DFT results

crystal & space group & theory & remark & result \\
\hline
CsNaS$_2$ & Imm2 & rMS-RPBEl & doubtful & hole effective mass (harmonic mean over directions) 2.737 mₑ \\
Ag1 As1 Cs2 & Cmcm, #63 & DFT (LDA) & - & hole effective mass (harmonic mean over directions) 1.019 mₑ \\
O$_2$SrZn & R$\bar{3}$m & DFT (LDA) & - & hole effective mass (harmonic mean over directions) 1.248 mₑ; modulus of rigidity (Hill average) 12.67 GPa; Young's modulus (Voigt–Reuss–Hill average) 36.01 GPa; elastic constant C$_{11}$ 94.49 GPa; elastic constant C$_{12}$ 44.78 GPa \\
O$_4$SrY$_2$ & Cmcm & DFT (r2SCAN) & doubtful & hole effective mass (harmonic mean over directions) 1.488 mₑ \\
BrCl$_2$K & R$\bar{3}$m & mTASK & doubtful & hole effective mass (harmonic mean over directions) 3.241 mₑ \\
BaZnS2O8 & R-3 & r2SCAN+D4 & doubtful & hole effective mass (harmonic mean over directions) 2.994 mₑ \\
AlO$_6$ScY$_2$ & R$\bar{3}$ & DFT-PBEsol & - & hole effective mass (harmonic mean over directions) 0.979 mₑ; modulus of rigidity (Hill average) 79.21 GPa; Young's modulus (Voigt–Reuss–Hill average) 203.0 GPa; elastic constant C$_{11}$ 336.1 GPa; elastic constant C$_{12}$ 138.1 GPa \\
CaSc2Se4 & I422 & DFT (r2SCAN) & - & hole effective mass (harmonic mean over directions) 0.896 mₑ \\